Calculated properties

1. bare Cu(111), Br atom (bonded to 3 Cu of the surface) of reacted BBr3 (split into BBr2 (on Cu) and Br (on Cu)), coverage 1.14 per nm²: PBEsol ΔSCF on r²SCAN+rVV10 geometries (remark: its lab check passed, but had no case like this; other products may be lower) Br 3d5/2 core-level binding energy relative to EF (calibrated against one experimental peak) 68.75 eV